Computed values

1. orthorhombic Ca3Cu12NiO16 (space group Fmm2, #42): HSE net magnetic moment 0.00 μB/atom
2. (001)-oriented orthorhombic SrCu2SiSe4 surface (space group I222, #23): r²SCAN surface energy 0.31 J/m2
3. 3R-niobium(IV) sulfide (space group R3m, #160): vdW-DF-cx volume 18.9 Å³/atom
4. trigonal Li18CaMg2Hf6Zr6N24 (space group P-3m1, #164): r²SCAN calculated band gap 1.39 eV